Relaxed structures from a DFT study of these cases:
- solid Eu(C2H12B2N)3(thf) (C2H12B2N has SMILES [BH3-][N+]([BH3-])(C)C); molecular crystal, an ordered model of a disordered crystal
- gaseous Eu(C2H12B2N)3(thf) (C2H12B2N has SMILES [BH3-][N+]([BH3-])(C)C); an ordered model of a disordered crystal

They can include metastable forms, forms that only their symmetry keeps from distorting, and reference structures, such as a clean host or a free molecule. Many lattices were held, and may come from another functional.

The crystal (EuB6C10H44N3O), relaxed in rev-vdW-DF2 with the lattice free:
{"group": "Pca2_1", "cell": {"a": 21.457, "b": 10.248, "c": 20.318}, "sites": [["B", "4a", 0.0264, 0.8829, 0.9207], ["B", "4a", 0.0337, 0.1013, 0.9814], ["B", "4a", 0.0462, 0.0411, 0.2427], ["B", "4a", 0.0659, 0.3105, 0.7818], ["B", "4a", 0.099, 0.5306, 0.0541], ["B", "4a", 0.1218, 0.0908, 0.786], ["B", "4a", 0.1249, 0.9247, 0.3167], ["B", "4a", 0.155, 0.5031, 0.1649], ["B", "4a", 0.1652, 0.5902, 0.624], ["B", "4a", 0.2203, 0.7706, 0.5594], ["B", "4a", 0.2279, 0.3618, 0.4466], ["B", "4a", 0.248, 0.2513, 0.5569], ["C", "4a", 0.0091, 0.8965, 0.0432], ["C", "4a", 0.0138, 0.6049, 0.4391], ["C", "4a", 0.0483, 0.6058, 0.1571], ["C", "4a", 0.0538, 0.483, 0.4425], ["C", "4a", 0.0574, 0.375, 0.1388], ["C", "4a", 0.0697, 0.4612, 0.3698], ["C", "4a", 0.0821, 0.5992, 0.346], ["C", "4a", 0.1062, 0.7857, 0.5817], ["C", "4a", 0.1136, 0.9252, 0.0006], ["C", "4a", 0.1152, 0.2183, 0.6797], ["C", "4a", 0.1439, 0.5923, 0.9036], ["C", "4a", 0.145, 0.1546, 0.2785], ["C", "4a", 0.1526, 0.9792, 0.1998], ["C", "4a", 0.1526, 0.659, 0.8374], ["C", "4a", 0.1542, 0.1884, 0.4891], ["C", "4a", 0.1775, 0.8168, 0.6719], ["C", "4a", 0.1818, 0.2993, 0.7666], ["C", "4a", 0.2237, 0.6564, 0.8295], ["C", "4a", 0.2432, 0.1266, 0.9506], ["C", "4a", 0.2455, 0.688, 0.8987], ["Eu", "4a", 0.0026, 0.1098, 0.8471], ["Eu", "4a", 0.2276, 0.5222, 0.0484], ["H", "4a", 0.0041, 0.6095, 0.1294], ["H", "4a", 0.0121, 0.3761, 0.1133], ["H", "4a", 0.0127, 0.6636, 0.4842], ["H", "4a", 0.0161, 0.7902, 0.0462], ["H", "4a", 0.0173, 0.2563, 0.7626], ["H", "4a", 0.0208, 0.0874, 0.2924], ["H", "4a", 0.0215, 0.8851, 0.4643], ["H", "4a", 0.0233, 0.9434, 0.0897], ["H", "4a", 0.0257, 0.9306, 0.2313], ["H", "4a", 0.0281, 0.0869, 0.4093], ["H", "4a", 0.0288, 0.4003, 0.4644], ["H", "4a", 0.0296, 0.4177, 0.3438], ["H", "4a", 0.0315, 0.765, 0.9225], ["H", "4a", 0.0344, 0.4173, 0.924], ["H", "4a", 0.0361, 0.1124, 0.1961], ["H", "4a", 0.0377, 0.5836, 0.2087], ["H", "4a", 0.0404, 0.0828, 0.5341], ["H", "4a", 0.0436, 0.1588, 0.0326], ["H", "4a", 0.0499, 0.545, 0.0258], ["H", "4a", 0.0499, 0.3569, 0.1916], ["H", "4a", 0.0613, 0.9258, 0.8771], ["H", "4a", 0.0645, 0.4235, 0.7636], ["H", "4a", 0.0681, 0.7664, 0.6167], ["H", "4a", 0.0686, 0.1464, 0.9382], ["H", "4a", 0.0696, 0.304, 0.8424], ["H", "4a", 0.0697, 0.6159, 0.2944], ["H", "4a", 0.0716, 0.1659, 0.6691], ["H", "4a", 0.072, 0.7007, 0.1538], ["H", "4a", 0.0742, 0.0333, 0.767], ["H", "4a", 0.0865, 0.297, 0.118], ["H", "4a", 0.0964, 0.5016, 0.4714], ["H", "4a", 0.0971, 0.8256, 0.2988], ["H", "4a", 0.0979, 0.7327, 0.5356], ["H", "4a", 0.0996, 0.9703, 0.3666], ["H", "4a", 0.1024, 0.6242, 0.9306], ["H", "4a", 0.1081, 0.891, 0.571], ["H", "4a", 0.1107, 0.3987, 0.3626], ["H", "4a", 0.114, 0.316, 0.6572], ["H", "4a", 0.1185, 0.1923, 0.3206], ["H", "4a", 0.1201, 0.1064, 0.8462], ["H", "4a", 0.1214, 0.8202, 0.0083], ["H", "4a", 0.1237, 0.5599, 0.662], ["H", "4a", 0.1275, 0.2635, 0.5156], ["H", "4a", 0.1276, 0.4378, 0.029], ["H", "4a", 0.1277, 0.6071, 0.7979], ["H", "4a", 0.1288, 0.98, 0.0444], ["H", "4a", 0.1302, 0.6318, 0.0494], ["H", "4a", 0.1308, 0.6293, 0.3534], ["H", "4a", 0.1343, 0.8831, 0.1854], ["H", "4a", 0.1348, 0.176, 0.4394], ["H", "4a", 0.1354, 0.7603, 0.8394], ["H", "4a", 0.1394, 0.7989, 0.7071], ["H", "4a", 0.1405, 0.9576, 0.9577], ["H", "4a", 0.1421, 0.2248, 0.2376], ["H", "4a", 0.1438, 0.4849, 0.8988], ["H", "4a", 0.1467, 0.0487, 0.1588], ["H", "4a", 0.1509, 0.4855, 0.2241], ["H", "4a", 0.1511, 0.0951, 0.5159], ["H", "4a", 0.155, 0.1636, 0.6594], ["H", "4a", 0.1581, 0.534, 0.5706], ["H", "4a", 0.1672, 0.026, 0.7709], ["H", "4a", 0.1791, 0.9002, 0.3293], ["H", "4a", 0.1798, 0.6092, 0.1532], ["H", "4a", 0.1799, 0.9219, 0.6609], ["H", "4a", 0.1808, 0.3975, 0.7446], ["H", "4a", 0.1861, 0.4127, 0.1411], ["H", "4a", 0.188, 0.3068, 0.8202], ["H", "4a", 0.1941, 0.1416, 0.2929], ["H", "4a", 0.1944, 0.1582, 0.9472], ["H", "4a", 0.1963, 0.4467, 0.475], ["H", "4a", 0.1976, 0.2878, 0.0507], ["H", "4a", 0.2025, 0.9697, 0.2115], ["H", "4a", 0.2089, 0.6463, 0.4111], ["H", "4a", 0.2097, 0.6993, 0.5119], ["H", "4a", 0.2112, 0.3545, 0.3894], ["H", "4a", 0.2161, 0.559, 0.6483], ["H", "4a", 0.2163, 0.3381, 0.5837], ["H", "4a", 0.2164, 0.3901, 0.9494], ["H", "4a", 0.2208, 0.2435, 0.7455], ["H", "4a", 0.2219, 0.884, 0.5423], ["H", "4a", 0.2219, 0.785, 0.6934], ["H", "4a", 0.229, 0.7412, 0.0849], ["H", "4a", 0.238, 0.1118, 0.4007], ["H", "4a", 0.24, 0.5588, 0.8145], ["H", "4a", 0.2415, 0.7282, 0.794], ["H", "4a", 0.2456, 0.1531, 0.5905], ["H", "4a", 0.246, 0.0348, 0.9786], ["H", "4a", 0.2465, 0.7939, 0.9084], ["N", "4a", 0.0464, 0.95, 0.9877], ["N", "4a", 0.089, 0.5026, 0.1295], ["N", "4a", 0.1183, 0.0268, 0.2586], ["N", "4a", 0.1222, 0.2307, 0.7523], ["N", "4a", 0.1665, 0.7426, 0.6103], ["N", "4a", 0.2205, 0.2294, 0.4853], ["O", "4a", 0.0428, 0.6849, 0.3873], ["O", "4a", 0.1988, 0.6294, 0.943]]}

A free molecule (6 B, 10 C, 1 Eu, 44 H, 3 N and 1 O atoms), relaxed in rev-vdW-DF2:
65
pbc="F F F"
H -1.442 3.142 -0.612
H -0.31 2.695 -1.931
H -3.313 0.278 -1.782
H -1.843 -0.43 -2.531
H -3.358 3.065 -2.126
H -2.106 3.708 -3.226
H -1.563 1.435 -4.029
H -3.347 1.393 -3.952
H 2.488 -2.371 -3.659
H 1.983 -2.94 -2.034
H 3.711 -2.595 -2.353
H 4.448 -0.298 -2.63
H 3.256 1.034 -2.526
H 3.232 -0.065 -3.942
H 0.691 2.502 4.68
H 0.176 3.85 3.597
H -0.791 2.343 3.686
H 2.358 3.813 2.512
H 2.868 2.474 3.605
H 2.978 2.274 1.829
H -3.271 -2.768 2.954
H -1.687 -2.027 3.358
H -1.812 -3.805 3.17
H -2.283 -3.682 -0.459
H -3.609 -3.743 0.746
H -2.136 -4.762 0.963
H 0.713 -0.437 -3.614
H 3.852 -1.049 -0.263
H 0.192 3.693 1.058
H 1.534 0.248 3.838
H 0.176 -3.822 1.48
H -3.591 -1.2 0.849
H 0.859 0.707 -1.961
H 0.224 -1.219 -1.841
H 2.455 0.402 -0.253
H 1.938 -1.544 -0.007
H 1.033 2.041 0.316
H -0.778 1.932 1.223
H -0.101 0.181 2.666
H 1.762 0.133 1.861
H 0.22 -1.857 1.809
H -0.089 -2.561 -0.068
H -1.878 -0.401 1.505
H -1.974 -1.214 -0.347
O -1.511 1.147 -1.195
C -1.333 2.563 -1.536
C -2.335 0.505 -2.234
C -2.384 2.852 -2.596
C -2.432 1.524 -3.359
C 2.678 -2.288 -2.578
C 3.414 0 -2.859
C 0.226 2.757 3.716
C 2.394 2.721 2.643
C -2.182 -2.835 2.803
C -2.518 -3.793 0.608
N 2.468 -0.886 -2.136
N 1.017 2.165 2.609
N -1.865 -2.693 1.36
B 0.984 -0.429 -2.427
B 2.714 -0.762 -0.571
B 0.324 2.497 1.229
B 1.059 0.586 2.773
B -0.294 -2.758 1.134
B -2.381 -1.3 0.815
Eu 0.094 -0.127 0.239
